First-principles data

r²SCAN+rVV10 predicts that an YRh<sub>2</sub>(111)/Nb<sub>2</sub>Se(100) junction has an ideal work of separation (W<sub>sep</sub>) of 2.36 J/m^2, a shortest interatomic distance across the interface of 2.39 Å and a Φ(YRh<sub>2</sub>) − Φ(Nb<sub>2</sub>Se) of -0.64 eV.

r²SCAN+rVV10 gives the PdCoO<sub>2</sub>(01−12)–Cu(001) interface (remark: this method failed its lab check) a separation work of 2.35 J/m^2, a W<sub>ad</sub> (capped at 2γ_metal) of 2.35 J/m^2 and a Young contact angle θ<sub>Y</sub> of 81 degrees.

r²SCAN+rVV10 gives the Sc<sub>2</sub>Si<sub>2</sub>O<sub>7</sub>(110)–Zn(0001) interface (remark: this method failed a lab check: a work of adhesion's change between two substrates) a separation work of 0.46 J/m^2, a W<sub>ad</sub> (capped at 2γ_metal) of 0.46 J/m^2 and a Young contact angle θ<sub>Y</sub> of 102 degrees.

r²SCAN+rVV10 gives the V-ended V<sub>3</sub>Si(001)–Ti(0001) interface a separation work of 4.38 J/m^2, a W<sub>ad</sub> (capped at 2γ_metal) of 4.38 J/m^2, a Young contact angle θ<sub>Y</sub> of 35 degrees and an interfacial distance of 1.46 Å.

r²SCAN+rVV10 predicts that a LaTe(100)/NiGe(001) junction has an ideal work of separation (W<sub>sep</sub>) of 1.55 J/m^2, a shortest interatomic distance across the interface of 2.74 Å and a Φ(LaTe) − Φ(NiGe) of -1.83 eV.

r²SCAN+rVV10 predicts that Fm-3m CaF2(110) on Cmm2 V2MoO8(010) has an ideal work of separation (W<sub>sep</sub>) of 1.11 J/m^2, a shortest interatomic distance across the interface of 1.98 Å and a dipole-induced potential shift at the interface of -1.50 eV.

r²SCAN+rVV10 predicts that a LiBr(100)/Ba<sub>3</sub>TiS<sub>5</sub>(001) junction has an ideal work of separation (W<sub>sep</sub>) of 0.42 J/m^2, a shortest interatomic distance across the interface of 2.24 Å and a dipole-induced potential shift at the interface of 0.34 eV.

r²SCAN+rVV10 predicts that P4/nmm SmSF(001) on P-4m2 InGaAs2(001) [zincblende (100)] has an ideal work of separation (W<sub>sep</sub>) of 0.32 J/m^2, a shortest interatomic distance across the interface of 2.94 Å and a dipole-induced potential shift at the interface of 0.61 eV.

r²SCAN+rVV10 predicts that a RuAl(110)/ZrSiS(001) junction has an ideal work of separation (W<sub>sep</sub>) of 1.83 J/m^2, a shortest interatomic distance across the interface of 2.24 Å and a Φ(RuAl) − Φ(ZrSiS) of 0.03 eV.

r²SCAN+rVV10 predicts that a SiGe(110)/MgSiN<sub>2</sub>(100) junction has an ideal work of separation (W<sub>sep</sub>) of 1.96 J/m^2, a shortest interatomic distance across the interface of 1.75 Å and a dipole-induced potential shift at the interface of 1.49 eV.

r²SCAN+rVV10 predicts that a CoSi<sub>2</sub>(111)/SnO(001) junction (remark: this method failed a lab check: work of separation) has an ideal work of separation (W<sub>sep</sub>) of 0.82 J/m^2.

r²SCAN+rVV10 gives a Co<sub>2</sub>Al<sub>9</sub>(101)/AlGaAs<sub>2</sub>(100) [zincblende (110)] junction (remark: this method failed a lab check: work of separation) an ideal work of separation (W<sub>sep</sub>) of 1.38 J/m^2.

r²SCAN+rVV10 gives Y(0001) on B-ended ScB2(11−21) (aluminium diboride structure) a separation work of 3.96 J/m^2, a W<sub>ad</sub> (capped at 2γ_metal) of 2.42 J/m^2, a Young contact angle θ<sub>Y</sub> of 0 degrees and an interfacial distance of 1.65 Å.

r²SCAN+rVV10 gives a RbLuSe<sub>2</sub>(0001)/BaPdS<sub>2</sub>(010) junction an ideal work of separation (W<sub>sep</sub>) of 0.58 J/m^2, a shortest interatomic distance across the interface of 3.12 Å and a dipole-induced potential shift at the interface of -1.81 eV.

r²SCAN+rVV10 predicts that an AlInAs<sub>2</sub>(112) [zincblende (110)]/AgInS<sub>2</sub>(110) junction, lattice match 3 has an ideal work of adhesion of 1.39 J/m^2, a shortest interatomic distance across the interface of 2.27 Å and a dipole-induced energy shift at the interface of -0.27 eV.

r²SCAN+rVV10 predicts that a WSi<sub>2</sub>(001)/PaN(100) junction has an ideal work of separation (W<sub>sep</sub>) of 2.97 J/m^2, a shortest interatomic distance across the interface of 2.73 Å and a Φ(WSi<sub>2</sub>) − Φ(PaN) of 1.92 eV.